DFT results

Formula; Symmetry; System; Functional; Remark; Maximum zone-center phonon frequency (no LO-TO splitting) [cm⁻¹]
SbN9; R-3; -; rVV10; without LO-TO splitting; 2107
LaLuCu2O2Se2; P4mm; under uniaxial strain of -2.4% in the [100] direction; GGA-PBEsol; without LO-TO splitting; 506